Simulation summary

With HSE06 hybrid DFT, we obtain for MgAl₂SnAs₄ [I4̄] a calculated band gap of 1.51 eV.
Calculations on Cs2NaAgCl6 [I4/mmm] with r2SCAN+rVV10 yield a formation energy of -1.58 eV/atom.
With DD-RSH-CAM, with the vacuum from r2SCAN, we obtain for the (001) Rb₂CrO₄ surface [C2/m] an ionisation energy by DD-RSH-CAM of 8.77 eV and an electron affinity by DD-RSH-CAM of 1.60 eV.
With r2SCAN+U, we obtain for LaVO₃ [Imma] a formation energy of -3.26 eV/atom.
With r2SCAN+U, we obtain for Mn₄B₆O₁₃ [I4̄3m] a bulk modulus of 183 GPa.
With r2SCAN meta-GGA, we obtain for LiCeMgHg [F4̄3m] a density of 6.39 g/cm³, a cohesive energy of 2.12 eV/atom and a states at Fermi level of 1.74 per eV per atom.
With DFT (PBE), we obtain for LiHF2 [R-3m] a density of 2.15 g/cm³, an energy above competing phases of -38 meV/atom and a cohesive energy of 3.87 eV/atom. When it is measured, the density is 2.22 g/cm³.
With r2SCAN+rVV10, we obtain for PBr₄Cl [P4̄3m] a density of 3.17 g/cm³, an energy above competing phases of 22 meV/atom and a cohesive energy of 2.22 eV/atom.
Calculations on Al₄CO₄ [Cmc2₁] with r2SCAN meta-GGA yield a shear modulus of 73 GPa and a Young's modulus of 186 GPa.
With r2SCAN meta-GGA, we obtain for Cr₃OsO₈ [Pmmm] a magnetic moment of 0.62 μB/atom.
With r2SCAN meta-GGA, we obtain for HfRuPt₂ [P4/mmm] a magnetic moment of 0.00 μB/atom.
Calculations on CsInHfF₆ [P3m1] with HSE06 hybrid DFT yield a volume of 19.8 Å³/atom.
Calculations on RaCeF6 [R-3m] with r2SCAN meta-GGA yield a calculated least direct gap of 3.32 eV.
With r2SCAN meta-GGA, we obtain for Na₂Li₅Cu₂Cl₁₁ [P1̄] a density of 2.40 g/cm³ and a cohesive energy of 3.24 eV/atom.
Calculations on HoO(OH) [P6₃mc] with r2SCAN+rVV10 (remark: 4f levels left out) yield a calculated band gap of 4.72 eV.
Calculations on Eu₄BrCl₆F [Pmn2₁] with r2SCAN+rVV10 yield a volume of 23.5 Å³/atom.